DFT results

Q: What does DD-PBE0 on HSE06 geometries give for a Ca-on-Al substitution in alpha-Al₂O₃ (charge +2, spin 3/2, about C3 symmetry, nucleus: O with 4 Al at 1.88 to 2.13 Å and 1 O at 2.14 Å, with the most spin, mean of 3 alike) (remark: the ground state is unsure)?
A: The isotropic hyperfine interaction with the oxygen-17 nucleus is -21.2 MHz, the anisotropic ¹⁷O hyperfine coupling constant b (A∥ = a + 2b) is -26.7 MHz, the ¹⁷O NQCC is -8.61 MHz and the Voronoi spin population of the atom is 0.485 electrons.

Q: What does DFT-HSE06 give for the Si–Cu complex (Si_{Hf}–Cuᵢ) in monoclinic HfO₂ (charge 0, spin 1/2, about C1 symmetry, nucleus: O with 1 Si at 1.64 Å and 2 Hf at 2.10 to 2.17 Å, 3.36 Å from the atom with the most spin)?
A: The isotropic hyperfine interaction with the oxygen-17 nucleus is -32.8 MHz, the anisotropic ¹⁷O hyperfine coupling constant b (A∥ = a + 2b) is -6.27 MHz, the ¹⁷O NQCC is -2.79 MHz, the ηQ is 0.69, the Voronoi spin population of the atom is 0.037 electrons and the Ns↑ − Ns↓ in the atom's PAW sphere is 0.004 electrons.

Q: What does PBEsol on HSE06 geometries give for Cl on O's site next to interstitial O in monoclinic ZrO2 (P21/c) (charge -2, spin 1/2, on the O site with 3 Zr at a mean 2.09 Å, about C1 symmetry, nucleus: O with 4 Zr at 2.13 to 2.23 Å, 2.16 Å from the atom with the most spin)?
A: The isotropic hyperfine interaction with the oxygen-17 nucleus is 1.84 MHz, the anisotropic ¹⁷O hyperfine coupling constant b (A∥ = a + 2b) is -2.50 MHz, the ¹⁷O NQCC is -0.86 MHz and the Voronoi spin population of the atom is 0.034 electrons.